Calculated properties

[r2SCAN+rVV10] low-cristobalite SiO2(101) carrying 4.9 single (Q³) SiOH groups per 100 Å², reaction O-H* + BCl3 + pyridine → O-BCl2* + pyridine·HCl (first ligand exchange), simulation box cross-sectional area: 1.63 nm2 (remark: the saddle covers only a later part of the step): transition-state Hirshfeld charge of the reacting nitrogen atom = 0.00 e